Computed values

| Formula | Space group | Theory | E_f [eV/atom] |
|---|---|---|---|
| OsRu3Ba4O12 | R-3m | DFT (r2SCAN) | -2.04 |